{"formula": "(010)-oriented orthorhombic AlTeI surface", "sg": "Pnma", "xc": "r²SCAN+rVV10", "surface formation energy [J/m²]": 0.1}
{"formula": "(103)-oriented orthorhombic Sr₂CaO₃ surface", "sg": "Fddd", "xc": "r²SCAN+rVV10", "surface formation energy [J/m²]": 0.8}
{"formula": "(221)-oriented cubic SrRh surface", "sg": "Pm3̄m", "xc": "DFT (r2SCAN)", "remark": "perhaps lowered by a distortion", "surface formation energy [J/m²]": 0.6}
{"formula": "(101̄1)-oriented rhombohedral Be₁₂CON₆ surface", "sg": "R3̄", "xc": "DFT (r2SCAN)", "surface formation energy [J/m²]": 1.2}
{"formula": "(116)-oriented tetragonal V₇Ir surface", "sg": "I4/mmm", "xc": "DFT (r2SCAN)", "surface formation energy [J/m²]": 3.1}
{"formula": "AgCdGaTe3", "sg": "Cm", "case": "(112) surface", "xc": "r²SCAN+rVV10", "surface formation energy [J/m²]": 0.4}
{"formula": "La3CBi", "sg": "Pnma", "case": "(011) surface", "xc": "DFT (r2SCAN)", "surface formation energy [J/m²]": 0.7}
{"formula": "(0001)-oriented rhombohedral Ta₃₆InSi₁₇C₁₈ surface", "sg": "R3m", "xc": "DFT (r2SCAN)", "surface formation energy [J/m²]": 2.6}
{"formula": "(101̄0)-oriented hexagonal Cs₃KSn₄P₄ surface", "sg": "P6₃mc", "xc": "DFT (r2SCAN)", "surface formation energy [J/m²]": 0.4}
{"formula": "Na6LiAl3Ge2O12", "sg": "Pc", "case": "(001) surface", "xc": "DFT (r2SCAN)", "surface formation energy [J/m²]": 1.2}
{"formula": "(111)-oriented Heusler Ru₂HfSn surface", "xc": "DFT (r2SCAN)", "surface formation energy [J/m²]": 2.7}
{"formula": "(0001)-oriented trigonal Y₂CF₂ surface", "sg": "P3̄m1", "xc": "DFT (r2SCAN)", "surface formation energy [J/m²]": 0.4}